Calculations on CaBi₂O₄ (Imma) with r2SCAN+SOC yield a thermoelectric power of the undoped crystal at 900 K with density-of-states scattering of -324 μV K⁻¹.